First-principles data

- TiTaS2 (P-6m2): r²SCAN lowest principal value of ρe-ph at room temperature from the r2SCAN functional 14.65 μΩ·cm, ratio of the largest to the smallest principal resistivity calculated with r2SCAN 1.39, phonon-limited resistivity at 77 K from the Ziman formula (r2SCAN) 1.98 μΩ·cm, temperature coefficient of the phonon-limited resistivity at room temperature in r2SCAN 0.40 % per K, Drude momentum relaxation time at room temperature calculated with r²SCAN 12.6 fs, Drude plasma frequency calculated with r2SCAN 4.64 eV
- CrB-type ThPt: r²SCAN lowest principal value of ρe-ph at room temperature from the r2SCAN functional 13.79 μΩ·cm, ratio of the largest to the smallest principal resistivity calculated with r2SCAN 1.22, phonon-limited resistivity at 77 K from the Ziman formula (r2SCAN) 3.26 μΩ·cm, temperature coefficient of the phonon-limited resistivity at room temperature in r2SCAN 0.34 % per K, Drude relaxation time at room temperature 12.6 fs, Drude plasma frequency calculated with r2SCAN 5.13 eV
- LiRhAl2 (Fm-3m): r²SCAN lowest principal value of ρe-ph at room temperature from the r2SCAN functional 8.71 μΩ·cm
- Zr2N (P4_2/mnm): r²SCAN lowest principal value of ρe-ph at room temperature from the r2SCAN functional 15.67 μΩ·cm, ratio of the largest to the smallest principal resistivity calculated with r2SCAN 2.82, phonon-limited resistivity at 77 K from the Ziman formula (r2SCAN) 2.71 μΩ·cm, temperature coefficient of the phonon-limited resistivity at room temperature in r2SCAN 0.42 % per K, Drude momentum relaxation time at room temperature calculated with r²SCAN 11.2 fs, Drude plasma frequency calculated with r2SCAN 3.98 eV